reaction Pt(CH3)2(CO)2* → Pt(CH3)(CO)2* + CH3* on Si-terminated PtSi(011) (axes b < a < c) precovered with 3.8 N(CH3)2 per nm², surface cell area 1.58 nm²
functional: optB88-vdW//rev-vdW-DF2
remark: the same calculation in rev-vdW-DF2 missed its lab check on clean surfaces' barriers
activation barrier relative to the adsorbed reactant: 0.51 eV
TS energy vs. gas-phase reactant: -0.36 eV
coverage-induced shift of the transition-state energy from its clean-surface value, both relative to the gas phase: 0.72 eV